First-principles data

Formula  Symmetry  System  Theory  Remark  Result
monoclinic Ba$_5$BiI$_5$  C2/m, no. 12  -  r2SCAN+rVV10  -  volume 45.9 Å³ per atom
monoclinic W$_{14}$Os$_3$Ir$_{15}$  Pm, no. 6  -  r2SCAN  -  density 21.18 g/cm³; energy above competing phases 8 meV/atom; cohesive energy 7.87 eV/atom; states at Fermi level 0.51 per eV per atom
tetragonal Sc$_4$Ir$_3$Hg$_2$  I4/mmm, no. 139  (001) facet  RPBE  on (001), nearest to Hg  barrier to splitting gaseous H2 in RPBE 1.83 eV
hexagonal Cu$_3$Pa$_7$O$_{19}$  P6$_3$/m, no. 176  (10-12) facet  r2SCAN  may be polar  surface energy 1.14 J/m²
cubic Sc$_3$ZrN  Pm-3m, no. 221  -  r2SCAN  -  formation energy -0.68 eV per atom
monoclinic ordered Cs$_{0.5}$Rb$_{0.5}$Sn$_{0.5}$Ge$_{0.5}$I$_2$Br  P2$_1$, no. 4  -  r2SCAN+rVV10  -  formation energy -1.06 eV per atom
rhombohedral Zr$_2$BC  R-3m, no. 166  -  r2SCAN  -  volume 13.9 Å³ per atom
cubic LiYCo$_{12}$Ni$_8$AlB$_6$  F-43m, no. 216  -  r2SCAN  -  volume 10.0 Å³ per atom
tetragonal NaCa$_3$MgOs$_2$Si$_2$  P4/nmm, no. 129  -  r2SCAN+rVV10  -  formation energy -0.33 eV per atom
CsPd2Sb2  C2/m  -  r2SCAN  -  density 6.37 g/cm³; energy above competing phases -32 meV/atom; cohesive energy 3.36 eV/atom; states at Fermi level 0.28 per eV per atom
trigonal Sc$_2$TeO$_6$  P321, no. 150  -  r2SCAN  -  net magnetic moment 0.00 μB per atom
monoclinic Cu$_2$ZnGeO$_4$  P2/c, no. 13  (12-3) facet  r2SCAN  -  surface energy 0.99 J/m²
tetragonal BaB$_2$C$_2$  P4/mbm, no. 127  (201) facet  r2SCAN  -  surface energy 0.89 J/m²
orthorhombic La$_3$Co$_4$Si$_2$B$_2$Br  Amm2, no. 38  -  r2SCAN  -  density 6.32 g/cm³; energy above competing phases 47 meV/atom; cohesive energy 5.19 eV/atom; states at Fermi level 0.50 per eV per atom
cubic RhSbSe  P2$_1$3, no. 198  -  HSE06  -  theoretical least direct gap 1.54 eV
trigonal Sc$_3$Zr$_6$C$_8$  P3m1, no. 156  -  r2SCAN  the magnetic order is undecided  largest atomic moment 0.10 μB; magnetisation 0.04 T; size of the spin polarisation at Fermi level 23 %
monoclinic HfNb$_3$Se$_2$  Cm, no. 8  -  r2SCAN+rVV10  -  density 8.41 g/cm³; energy above competing phases 40 meV/atom; cohesive energy 6.14 eV/atom; states at Fermi level 0.39 per eV per atom
triclinic N$_2$S$_4$O$_2$  P-1, no. 2  -  r2SCAN+rVV10  -  formation energy -0.11 eV per atom
SnGe9  I-4m2  -  r2SCAN+rVV10  -  net magnetic moment 0.00 μB per atom
Ca4TiSn3O12  R-3  -  MS2  -  formation energy -2.54 eV per atom
tetragonal Si$_{16}$BC$_{14}$N  I-42m, no. 121  -  r2SCAN  -  bulk modulus 220 GPa
tetragonal ordered ZnSe$_{0.5}$S$_{0.5}$  P-4m2, no. 115  (100) facet  r2SCAN+rVV10  -  surface energy 0.61 J/m²
KTlTa2Te2O12  Imm2  -  HSE06  -  net magnetic moment 0.00 μB per atom
Ag2SiS3  P21/c  (001) surface  r2SCAN  may be polar  surface energy 0.65 J/m²